Crystal & Space group & Method & Result \\
\hline
AlRu₅Sc₂B₂ & P4/mbm, no. 127 & r²SCAN & PDOS(EF) of scandium 3d orbitals per eV per atom of Sc 0.45; PDOS(EF) of ruthenium 4d orbitals per eV per atom of Ru 1.14; PDOS(EF) of aluminum 3p orbitals per eV per atom of Al 0.26; PDOS(EF) of boron 2p orbitals per eV per atom of B 0.19 \\
UMo6S8 & R-3 & r²SCAN & PDOS(EF) of uranium 6d orbitals per eV per atom of U 0.094; PDOS(EF) of uranium 5f orbitals per eV per atom of U 2.51; PDOS(EF) of molybdenum 4d orbitals per eV per atom of Mo 0.42; PDOS(EF) of sulfur 3p orbitals per eV per atom of S 0.12 \\
RhPd14Cu & Amm2 & r²SCAN & PDOS(EF) of rhodium 4d orbitals per eV per atom of Rh 1.56; PDOS(EF) of palladium 4d orbitals per eV per atom of Pd 1.02; PDOS(EF) of copper 3d orbitals per eV per atom of Cu 0.35 \\
Bi₂ZnCa₂ & Ibam, no. 72 & r2SCAN+rVV10 & PDOS(EF) of calcium 3d orbitals per eV per atom of Ca 0.035; PDOS(EF) of zinc 3d orbitals per eV per atom of Zn 0.002; PDOS(EF) of bismuth 6s orbitals per eV per atom of Bi 0.00; PDOS(EF) of bismuth 6p orbitals per eV per atom of Bi 0.11 \\
NiUB₄ & I4/mmm, no. 139 & r²SCAN & PDOS(EF) of uranium 6d orbitals per eV per atom of U 0.22; PDOS(EF) of uranium 5f orbitals per eV per atom of U 1.77; PDOS(EF) of nickel 3d orbitals per eV per atom of Ni 0.52; PDOS(EF) of boron 2p orbitals per eV per atom of B 0.095 \\
Ba3Pt2 & P-3m1 & r²SCAN & PDOS(EF) of barium 5d orbitals per eV per atom of Ba 0.64; PDOS(EF) of platinum 5d orbitals per eV per atom of Pt 0.14 \\
Ga₂YbGe₃ & Cmc2₁, no. 36 & r²SCAN & PDOS(EF) of ytterbium 5d orbitals per eV per atom of Yb 0.14; PDOS(EF) of ytterbium 4f orbitals per eV per atom of Yb 0.50; PDOS(EF) of gallium 4s orbitals per eV per atom of Ga 0.008; PDOS(EF) of gallium 4p orbitals per eV per atom of Ga 0.061; PDOS(EF) of germanium 4s orbitals per eV per atom of Ge 0.015; PDOS(EF) of germanium 4p orbitals per eV per atom of Ge 0.080 \\
Pt₆PdTa & P4/mmm, no. 123 & r²SCAN & PDOS(EF) of tantalum 5d orbitals per eV per atom of Ta 0.58; PDOS(EF) of palladium 4d orbitals per eV per atom of Pd 0.85; PDOS(EF) of platinum 5d orbitals per eV per atom of Pt 0.85 \\
Sn₃NiV₁₂ & Pmmm, no. 47 & r²SCAN & PDOS(EF) of vanadium 3d orbitals per eV per atom of V 1.00; PDOS(EF) of nickel 3d orbitals per eV per atom of Ni 0.79; PDOS(EF) of tin 5s orbitals per eV per atom of Sn 0.013; PDOS(EF) of tin 5p orbitals per eV per atom of Sn 0.17 \\
AlCo₂Y₆ & Immm, no. 71 & r²SCAN & PDOS(EF) of yttrium 4d orbitals per eV per atom of Y 0.61; PDOS(EF) of cobalt 3d orbitals per eV per atom of Co 0.67; PDOS(EF) of aluminum 3p orbitals per eV per atom of Al 0.28 \\
SnPdMg₂ & Pmmn, no. 59 & r²SCAN & PDOS(EF) of palladium 4d orbitals per eV per atom of Pd 0.12; PDOS(EF) of tin 5s orbitals per eV per atom of Sn 0.059; PDOS(EF) of tin 5p orbitals per eV per atom of Sn 0.41 \\
Zn4Al & I4/m & r²SCAN & PDOS(EF) of zinc 3d orbitals per eV per atom of Zn 0.011; PDOS(EF) of aluminum 3p orbitals per eV per atom of Al 0.34 \\
IrPtZnGa & Pmmm & r²SCAN & PDOS(EF) of iridium 5d orbitals per eV per atom of Ir 0.50; PDOS(EF) of platinum 5d orbitals per eV per atom of Pt 0.13; PDOS(EF) of zinc 3d orbitals per eV per atom of Zn 0.010; PDOS(EF) of gallium 4s orbitals per eV per atom of Ga 0.062; PDOS(EF) of gallium 4p orbitals per eV per atom of Ga 0.16 \\
MoNbTa₂ & P4/mmm, no. 123 & r²SCAN & PDOS(EF) of tantalum 5d orbitals per eV per atom of Ta 0.82; PDOS(EF) of niobium 4d orbitals per eV per atom of Nb 1.13; PDOS(EF) of molybdenum 4d orbitals per eV per atom of Mo 0.96 \\
Sc₇S & Cmcm, no. 63 & r²SCAN & PDOS(EF) of scandium 3d orbitals per eV per atom of Sc 0.74; PDOS(EF) of sulfur 3p orbitals per eV per atom of S 0.040 \\
IrRu₂Y₃ & P4/mmm, no. 123 & r²SCAN & PDOS(EF) of yttrium 4d orbitals per eV per atom of Y 0.30; PDOS(EF) of ruthenium 4d orbitals per eV per atom of Ru 0.51; PDOS(EF) of iridium 5d orbitals per eV per atom of Ir 0.40 \\